Computed values

With HSEsol, we obtain for the (0001) surface of La2Pd6B (R-3m) (20.5 Å film) a work function of 3.90 eV.

Calculations on a substitutional Sb impurity at the Ge site (site 1 of 4) in trigonal PtNi$_{6}$Ge$_{4}$ (P3m1) (substituted fraction x = 1/12) with HISS yield a density of states within about 0.4 eV of the Fermi level of 0.260 states/eV per atom.

Calculations on VFe2C (Pna21) with rev-vdW-DF2 yield a magnetic moment of 0.58 μB/atom.

With DFT (PBEsol), we obtain for a substitutional Sn impurity at the Mg site in zinc-blende MgSe (F$\bar{4}$3m) (substituted fraction x = 1/27) a substitution energy of 2.61 eV.

Calculations on TiNb2Mo (Fm-3m) with DFT (PBEsol) yield a bulk modulus of 186 GPa.

With rMS-RPBEl, we obtain for MoTlO4 (Cmmm) a density of states within about 0.4 eV of the Fermi level of 0.111 states/eV per atom, a spin polarisation near the Fermi level of 78.77 % and a largest spin moment on one atom of 0.869 μB.

With HSE12s, we obtain for the monoclinic Sn$_{3}$Pd$_{2}$Ca$_{3}$(010) surface (C2/m) (slab thickness = 6.9 Å) a work function of 3.81 eV.

Calculations on hexagonal Rh$_{6}$MgSiAs$_{3}$ (P$\bar{6}$m2) with AM05 (remark: doubtful: it includes the strain energy of another functional's geometry) yield a formation energy of -0.67 eV/atom.

Calculations on the orthorhombic AuMgSr(010) surface (Pnma) (slab thickness = 8.9 Å) with DFT (PBEsol) (remark: doubtful) yield a density of states within about 0.2 eV of the Fermi level of 0.543 states/eV per atom.

With r2SCAN meta-GGA, we obtain for the (001) surface of Pd6AuIn5 (Immm) (20.5 Å film) a mean distance to the nearest neighbour of 2.773 Å, a distance between the film's outermost nuclei of 18.83 Å and a shortest distance between two atoms of 2.711 Å.

With r2SCAN meta-GGA, we obtain for the tetragonal FeLaBaO$_{4}$(100) surface (I4mm) (slab thickness = 9.4 Å) a mean distance to the nearest neighbour of 2.126 Å, a distance between the film's outermost nuclei of 8.037 Å and a shortest distance between two atoms of 1.904 Å.

With WC, we obtain for monoclinic NbCa$_{2}$N$_{3}$ (C2/c) (remark: doubtful: it includes the strain energy of another functional's geometry) a formation energy of -1.29 eV/atom.

Calculations on trigonal GaAl$_{3}$S$_{4}$F$_{4}$ (P3m1) with rVV10 yield a bulk modulus of 36 GPa.

Calculations on KBiSTe (R3m) with r2SCAN+D3(BJ)+SOC yield an electron effective mass of 0.21 m_e.

Calculations on the neutral C self-interstitial in hexagonal Zr$_{3}$CN$_{2}$ (P$\bar{6}$m2) (supercell size: 36 atoms) with BEEF-vdW yield a density of states within about 0.4 eV of the Fermi level of 0.280 states/eV per atom.

With r2SCAN+D3(BJ), we obtain for neutral interstitial F in monoclinic ZnSn$_{3}$Cd$_{2}$O$_{6}$ (Cm) (relative to the pure elements, supercell of 24 atoms) a formation energy of -3.15 eV.

With MS-PBEl, we obtain for a neutral Al-on-Mn antisite in TaVMn2Ir2Al2 (P-4m2) (32-atom cell, from the pure elements) (remark: doubtful: it includes the strain energy of another functional's geometry) a formation energy of 1.52 eV.

Calculations on the (001) surface of NiBi2O6 (P42/mnm) (4.9 Å film) with DFT (PBEsol) yield a surface energy of 1.25 J/m2.

Calculations on a two-dimensional structure of monoclinic ThBrCl (P2$_{1}$/m) (layer count 1) with rev-vdW-DF2 yield a work function of 4.83 eV.

With r2SCAN meta-GGA, we obtain for cubic InZnNiTi (F$\bar{4}$3m) a volume of 15.1 Å³/atom.

With SevenNet-l3i5 (machine-learned potential), we obtain for monoclinic Zn$_{4}$SiGe$_{3}$As$_{8}$ (C2) a formation energy of -0.15 eV/atom.

Calculations on the (11-20) surface of Ba2PI (R-3m) (7.0 Å film) with vdW-DF-C09 yield an ionization potential of 2.36 eV.

With DFT-LDA, we obtain for the tetragonal Y$_{5}$GeTe$_{4}$(001) surface (I4/m) (slab thickness = 12.0 Å) a work function of 3.47 eV.

Calculations on trigonal Co$_{5}$Fe (P$\bar{3}$m1) with HSE12s yield a density of states within about 0.2 eV of the Fermi level of 0.337 states/eV per atom, a spin polarisation near the Fermi level of -39.87 % and a largest spin moment on one atom of 3.412 μB.